monoclinic Te2Se (C2) (wavelength: 940, thickness: 600, diameter: 5, bias: 1.2, gap: HSE06, bands: hse06) was studied in a photodiode's simulation (drift-diffusion, with HSE06's gap and carriers and r2SCAN+rVV10's spectrum), where its PD bandwidth equals 54.36 GHz, its quantum efficiency η at λ = 940 nm equals 100 %, its product of 3 dB bandwidth and QE equals 54.26 GHz and its J_sat equals 17940.3 A/cm².
Within a photodiode's simulation (drift-diffusion, with HSE06's gap and AMSET on r2SCAN's bands), Zn6Ge5SiAs12 (I-4) is found to have a PD bandwidth of 164.45 GHz, a product of 3 dB bandwidth and QE of 164.20 GHz, a J_sat of 19678.9 A/cm² and a quantum efficiency η at λ = 630 nm of 100 %.
Within a photodiode's simulation (drift-diffusion, with HSE06's gap and carriers and r2SCAN+rVV10's spectrum), rhombohedral AlGe8As (R3m) (wavelength: 940, thickness: 800, diameter: 10, bias: 2.8, gap: HSE06, bands: hse06) is found to have a PD bandwidth of 88.28 GHz, a quantum efficiency η at λ = 940 nm of 84 %, a product of 3 dB bandwidth and QE of 74.59 GHz and a J_sat of 33297.0 A/cm².
monoclinic Ga6GeAs4Se5 (C2) (wavelength: 580, thickness: 500, diameter: 5, bias: 0, gap: HSE06, bands: semilocal) was studied in a photodiode's simulation (drift-diffusion, with HSE06's gap and AMSET on r2SCAN's bands), where its PD bandwidth equals 42.17 GHz, its quantum efficiency η at λ = 580 nm equals 99 %, its product of 3 dB bandwidth and QE equals 41.61 GHz and its J_sat equals 6590.5 A/cm².
Within a photodiode's simulation (drift-diffusion, with HSE06's gap and AMSET on r2SCAN's bands), orthorhombic Al2CTe (Pna21) (wavelength: 405, thickness: 400, diameter: 20, bias: 0.8, gap: HSE06, bands: semilocal) is found to have a PD bandwidth of 22.71 GHz, a quantum efficiency η at λ = 405 nm of 23 %, a product of 3 dB bandwidth and QE of 5.12 GHz and a J_sat of 5974.1 A/cm².
Within a photodiode's simulation (drift-diffusion, with HSE06's gap and AMSET on r2SCAN's bands), monoclinic Ca2ScIn2GaO8 (Cm) is found to have a PD bandwidth of 7.10 GHz, a product of 3 dB bandwidth and QE of 7.10 GHz, a J_sat of 587.4 A/cm² and a quantum efficiency η at λ = 193 nm of 100 %.
orthorhombic CsZnInAs2 (Pnma) (wavelength: 850, thickness: 1500, diameter: 30, bias: 3, gap: HSE06, bands: hse06) was studied in a photodiode's simulation (drift-diffusion, with HSE06's gap and carriers and r2SCAN's spectrum), where its PD bandwidth equals 26.12 GHz, its quantum efficiency η at λ = 850 nm equals 100 %, its product of 3 dB bandwidth and QE equals 26.02 GHz and its J_sat equals 3344.4 A/cm².
Sb2TeO8 (P21/c) (wavelength: 266, thickness: 1200, diameter: 40, bias: 3, gap: HSE06, bands: semilocal) was studied in a photodiode's simulation (drift-diffusion, with HSE06's gap and AMSET on r2SCAN's bands), where its PD bandwidth equals 13.32 GHz, its quantum efficiency η at λ = 266 nm equals 100 %, its product of 3 dB bandwidth and QE equals 13.32 GHz and its J_sat equals 1394.7 A/cm².
orthorhombic BaGe2PN5 (P212121) was studied in a photodiode's simulation (drift-diffusion, with HSE06's gap and AMSET on r2SCAN's bands), where its PD bandwidth equals 1.67 GHz, its product of 3 dB bandwidth and QE equals 1.67 GHz, its J_sat equals 154.7 A/cm² and its quantum efficiency η at λ = 248 nm equals 100 %.
Within a photodiode's simulation (drift-diffusion, with HSE06's gap and carriers and r2SCAN's spectrum), HgCdSi2As4 (I-4) (wavelength: 940, thickness: 600, diameter: 5, bias: 1.2, gap: HSE06, bands: hse06) is found to have a PD bandwidth of 61.14 GHz, a quantum efficiency η at λ = 940 nm of 67 %, a product of 3 dB bandwidth and QE of 41.11 GHz and a J_sat of 28479.3 A/cm².
orthorhombic Bi2GeO5 (Cmc21) (wavelength: 355, thickness: 2000, diameter: 80, bias: 5, gap: HSE06, bands: semilocal, shift: -0.45) was studied in a photodiode's simulation (drift-diffusion from r2SCAN and HSE06, with an input set by hand) (remark: with an input set by hand), where its PD bandwidth equals 0.93 GHz, its quantum efficiency η at λ = 355 nm equals 98 %, its product of 3 dB bandwidth and QE equals 0.91 GHz and its J_sat equals 351.0 A/cm².
Within a photodiode's simulation (drift-diffusion, with HSE06's gap and AMSET on r2SCAN's bands), TlSbO3 (P6322) is found to have a PD bandwidth of 2.42 GHz, a product of 3 dB bandwidth and QE of 2.42 GHz, a J_sat of 255.4 A/cm² and a quantum efficiency η at λ = 266 nm of 100 %.
BaCdZnAs2 (Pnma) (wavelength: 940, thickness: 600, diameter: 5, bias: 1.2, gap: HSE06, bands: hse06) was studied in a photodiode's simulation (drift-diffusion, with HSE06's gap and carriers and r2SCAN's spectrum), where its PD bandwidth equals 14.58 GHz, its quantum efficiency η at λ = 940 nm equals 94 %, its product of 3 dB bandwidth and QE equals 13.67 GHz and its J_sat equals 5905.7 A/cm².
Within a photodiode's simulation (drift-diffusion, with HSE06's gap and AMSET on r2SCAN's bands), Lu3InO6 (Ia-3) (wavelength: 193, thickness: 1200, diameter: 40, bias: 3, gap: HSE06, bands: semilocal) is found to have a PD bandwidth of 16.96 GHz, a quantum efficiency η at λ = 193 nm of 100 %, a product of 3 dB bandwidth and QE of 16.96 GHz and a J_sat of 2029.9 A/cm².
tetragonal Ba2InHO3 (P4/nmm) (wavelength: 266, thickness: 1200, diameter: 40, bias: 3, gap: HSE06, bands: semilocal) was studied in a photodiode's simulation (drift-diffusion, with HSE06's gap and AMSET on r2SCAN's bands), where its PD bandwidth equals 3.48 GHz, its quantum efficiency η at λ = 266 nm equals 100 %, its product of 3 dB bandwidth and QE equals 3.48 GHz and its J_sat equals 834.8 A/cm².
orthorhombic MgSnN2 (Pna21) (wavelength: 470, thickness: 500, diameter: 20, bias: 1.2, gap: HSE06, bands: semilocal) was studied in a photodiode's simulation (drift-diffusion, with HSE06's gap and AMSET on r2SCAN's bands), where its PD bandwidth equals 38.31 GHz, its quantum efficiency η at λ = 470 nm equals 93 %, its product of 3 dB bandwidth and QE equals 35.71 GHz and its J_sat equals 8533.5 A/cm².
monoclinic NaSr2SbS4 (Cm) (wavelength: 580, thickness: 500, diameter: 5, bias: 0, gap: HSE06, bands: semilocal) was studied in a photodiode's simulation (drift-diffusion, with HSE06's gap and AMSET on r2SCAN's bands), where its PD bandwidth equals 11.97 GHz, its quantum efficiency η at λ = 580 nm equals 50 %, its product of 3 dB bandwidth and QE equals 6.03 GHz and its J_sat equals 3726.4 A/cm².
tetragonal InAl4Bi2Sb3 (I-4m2) was studied in a photodiode's simulation (drift-diffusion, with HSE06's gap and carriers and r2SCAN's spectrum), where its PD bandwidth equals 57.23 GHz, its product of 3 dB bandwidth and QE equals 57.06 GHz, its J_sat equals 14259.0 A/cm² and its quantum efficiency η at λ = 940 nm equals 100 %.
Within a photodiode's simulation (drift-diffusion from r2SCAN and HSE06, with an input set by hand), SrLaGaSnO6 (P21) (wavelength: 248, thickness: 2000, diameter: 50, bias: 3, gap: HSE06, bands: semilocal, hole mobility: 10.6, shift: 0.28) (remark: with an input set by hand) is found to have a PD bandwidth of 2.54 GHz, a quantum efficiency η at λ = 248 nm of 89 %, a product of 3 dB bandwidth and QE of 2.25 GHz and a J_sat of 869.3 A/cm².
Within a photodiode's simulation (drift-diffusion, with HSE06's gap and AMSET on r2SCAN's bands), rhombohedral ZrTaN3 (R-3) (wavelength: 355, thickness: 2000, diameter: 80, bias: 5, gap: HSE06, bands: semilocal) is found to have a PD bandwidth of 1.71 GHz, a quantum efficiency η at λ = 355 nm of 100 %, a product of 3 dB bandwidth and QE of 1.71 GHz and a J_sat of 1311.0 A/cm².
orthorhombic CuBS2 (Pca21) (wavelength: 343, thickness: 2000, diameter: 80, bias: 5, gap: HSE06, bands: semilocal) was studied in a photodiode's simulation (drift-diffusion, with HSE06's gap and AMSET on r2SCAN's bands), where its PD bandwidth equals 10.68 GHz, its quantum efficiency η at λ = 343 nm equals 89 %, its product of 3 dB bandwidth and QE equals 9.52 GHz and its J_sat equals 1199.5 A/cm².
MgGe4S2 (P-3m1) was studied in a photodiode's simulation (drift-diffusion, with HSE06's gap and carriers and r2SCAN's spectrum), where its PD bandwidth equals 31.61 GHz, its product of 3 dB bandwidth and QE equals 30.80 GHz, its J_sat equals 3335.5 A/cm² and its quantum efficiency η at λ = 850 nm equals 97 %.
trigonal Ca4MgAl10C10 (P-3m1) was studied in a photodiode's simulation (drift-diffusion, with HSE06's gap and AMSET on r2SCAN's bands), where its PD bandwidth equals 22.67 GHz, its product of 3 dB bandwidth and QE equals 22.66 GHz, its J_sat equals 6296.9 A/cm² and its quantum efficiency η at λ = 405 nm equals 100 %.
rhombohedral MgIn2Te4 (R-3m) (wavelength: 850, thickness: 1500, diameter: 30, bias: 3, gap: HSE06, bands: hse06) was studied in a photodiode's simulation (drift-diffusion, with HSE06's gap and carriers and r2SCAN's spectrum), where its PD bandwidth equals 11.53 GHz, its quantum efficiency η at λ = 850 nm equals 96 %, its product of 3 dB bandwidth and QE equals 11.08 GHz and its J_sat equals 1128.7 A/cm².
monoclinic InGaSe3 (Cm) (wavelength: 850, thickness: 800, diameter: 10, bias: 2.8, gap: HSE06, bands: hse06) was studied in a photodiode's simulation (drift-diffusion, with HSE06's gap and carriers and r2SCAN+rVV10's spectrum), where its PD bandwidth equals 6.81 GHz, its quantum efficiency η at λ = 850 nm equals 41 %, its product of 3 dB bandwidth and QE equals 2.76 GHz and its J_sat equals 2509.4 A/cm².
Within a photodiode's simulation (drift-diffusion, with HSE06's gap and AMSET on r2SCAN's bands), Ba2InO3F (P4/nmm) is found to have a PD bandwidth of 5.05 GHz, a product of 3 dB bandwidth and QE of 5.04 GHz, a J_sat of 1226.0 A/cm² and a quantum efficiency η at λ = 266 nm of 100 %.
monoclinic LaGa3O6 (C2/c) (wavelength: 213, thickness: 1200, diameter: 40, bias: 3, gap: HSE06, bands: semilocal, electron mobility: 122) was studied in a photodiode's simulation (drift-diffusion from r2SCAN and HSE06, with an input set by hand) (remark: with an input set by hand), where its PD bandwidth equals 13.54 GHz, its quantum efficiency η at λ = 213 nm equals 100 %, its product of 3 dB bandwidth and QE equals 13.54 GHz and its J_sat equals 2168.2 A/cm².
LiGaO2 (Pna21) (wavelength: 193, thickness: 1200, diameter: 40, bias: 3, gap: HSE06, bands: semilocal) was studied in a photodiode's simulation (drift-diffusion, with HSE06's gap and AMSET on r2SCAN's bands), where its PD bandwidth equals 18.79 GHz, its quantum efficiency η at λ = 193 nm equals 100 %, its product of 3 dB bandwidth and QE equals 18.79 GHz and its J_sat equals 1530.1 A/cm².
tetragonal PdSi3P4 (I-42m) (wavelength: 630, thickness: 600, diameter: 10, bias: 0.5, gap: HSE06, bands: semilocal) was studied in a photodiode's simulation (drift-diffusion, with HSE06's gap and AMSET on r2SCAN's bands), where its PD bandwidth equals 20.83 GHz, its quantum efficiency η at λ = 630 nm equals 100 %, its product of 3 dB bandwidth and QE equals 20.83 GHz and its J_sat equals 2057.8 A/cm².
HfOS (Pnma) (wavelength: 355, thickness: 2000, diameter: 80, bias: 5, gap: HSE06, bands: semilocal) was studied in a photodiode's simulation (drift-diffusion, with HSE06's gap and AMSET on r2SCAN's bands), where its PD bandwidth equals 2.79 GHz, its quantum efficiency η at λ = 355 nm equals 67 %, its product of 3 dB bandwidth and QE equals 1.88 GHz and its J_sat equals 707.4 A/cm².
Within a photodiode's simulation (drift-diffusion, with G0W0's gap and AMSET on r2SCAN's bands), monoclinic TiSi39C40 (Pm) (wavelength: 355, thickness: 2000, diameter: 80, bias: 5, gap: G0W0, bands: semilocal) is found to have a PD bandwidth of 10.08 GHz, a quantum efficiency η at λ = 355 nm of 4 %, a product of 3 dB bandwidth and QE of 0.37 GHz and a J_sat of 1313.5 A/cm².
Within a photodiode's simulation (drift-diffusion, with HSE06's gap and AMSET on r2SCAN's bands), CdCN2 (R-3m) is found to have a PD bandwidth of 1.32 GHz, a product of 3 dB bandwidth and QE of 1.31 GHz, a J_sat of 157.2 A/cm² and a quantum efficiency η at λ = 248 nm of 99 %.